Compound; Case; Theory; Remark; E_des of the etch product [eV]
SrF₂(111) surface; reaction Sr(HCOO)2* → Sr vacancy + Sr(HCOO)2(g) at a top Sr atom (originally bonded to 7 F), 1.29 nm² slab cell; RPBE//r²SCAN+rVV10; not checked against measurements; 3.63
GaF3(01-12) at its fivefold site; reaction GaBr3* → Ga vacancy + GaBr3(g) at a top Ga atom (originally bonded to 5 F), 2.01 nm² cell; ωB97M-V//r²SCAN+rVV10; "not checked against measurements; a state may be metastable"; 2.26
(112̄0)-oriented α-AlF₃; reaction AlBr2* + F* → Al vacancy + AlFBr2(g) at a top Al atom (originally bonded to 5 F), 1.39 nm² slab cell; RPBE//r²SCAN+rVV10; "not checked against measurements; a state may be metastable"; 1.15
fivefold site on the (100) surface of ScF₃; reaction Sc(tfac)2* + F* → Sc vacancy + ScF(tfac)2(g) (tfac = trifluoroacetylacetonate) at a top Sc atom (originally bonded to 5 F), 1.62 nm² slab cell; ωB97M-V//r²SCAN+rVV10; "not checked against measurements; a state may be metastable; includes a rearrangement of the surface; the vacancy's form may be peculiar to r2SCAN+rVV10"; 4.92